1. a-HfO₂ (F coverage: 6.7 nm⁻²), reaction [C4H9S]* + MoO2Cl2 → Cl* + [C4H9S]MoO2Cl at a full inhibitor layer of butanethiol (bound by BuSH + F* → C4H9S* + HF; 4.2 per nm²), 1.19 nm² cell: r²SCAN+rVV10 (remark: an unconfirmed saddle; one patch of a glass that a learned potential made; the slab has a lower form) Bader partial charge on the reacting Hf atom in the transition-state structure 2.56 e, Bader partial charge on the reacting S atom in the transition-state structure -0.64 e, Bader partial charge on the reacting Mo atom in the transition-state structure 2.40 e, Bader partial charge on the reacting Cl atom in the transition-state structure -0.67 e
2. clean TiN(100) surface, hydridodimethylaluminium adsorbed on a full inhibitor layer of aniline (bound by aniline → C6H6N* + ½ H2; 4.5 per nm²), 1.78 nm² cell: transition-state theory on optB88-vdW//r²SCAN+rVV10 (remark: not checked against measurements; with estimated vibrations) log10(k_des/s⁻¹) for molecular desorption at 150 °C 12.5